1. SrCa3O4 (strontium calcium oxide) (Pm-3m): PBEsol+D3(BJ) (remark: without LO-TO splitting) ω_max(Γ) 409 cm-1